DFT results

| Formula | Symmetry | System | Method | Result |
|---|---|---|---|---|
| Ba3ZrTi2O9 | Pmm2 | at 3 GPa | PET-OMAD-S (machine-learned potential) | cell volume per atom 13.2 Å³/atom |
| Fe₂Pt₃Pd₃ | P4mm | +2.4% (001) biaxial strain | EAM (force field) | E(ε) − E(0) 9.872 meV atom⁻¹; average in-plane normal stress (+ tensile, − compressive) 4.505 GPa |
| In₂Ga₄ScAlSe₁₂ | P1 | +1.5% (010) biaxial strain | RPBE | conduction-band effective mass 0.18 mₑ |
| AuBr | P42/ncm | +1.2% biaxial strain in the (001) plane | LDA | conduction-band effective mass 0.78 mₑ |